First-principles data

r2SCAN+rVV10 predicts that Pm-3m LaMg(110) on Cmcm ScGe2(010) has an ideal work of separation (W_sep) of 2.96 J/m², a minimum atom–atom distance between film and substrate of 2.68 Å and a contact potential difference Φ(LaMg) − Φ(ScGe2) of -1.77 eV.